formula; functional; net magnetization [μB per atom]
full-Heusler TiMn₂Si; DFT (PBE); 0.49